First-principles data

monoclinic hafnium oxide, interstitial W (W_{i}), M_tot = 1 μ_B at q = -3, M_tot = 0 μ_B at q = -4 | HISS (remark: one charge is never the lowest (negative U)) | offset ΔQ of the potential energy curve minima for charge states -3 and -4: 7.25 amu^½ Å | max. atomic displacement, -3/-4: 0.39 Å
3C-SiC [F-43m], B on C's site, net spin 2 μB at charge +1 and 1 μB at charge 0 | HSE | offset ΔQ of the potential energy curve minima for charge states +1 and 0: 0.80 amu^½ Å | max. atomic displacement, +1/0: 0.08 Å
monoclinic ZrO2 [P21/c], Nb on Zr's site, net spin 1 μB at charge 0 and 2 μB at charge -1 | HISS | offset ΔQ of the potential energy curve minima for charge states 0 and -1: 1.36 amu^½ Å | max. atomic displacement, 0/-1: 0.12 Å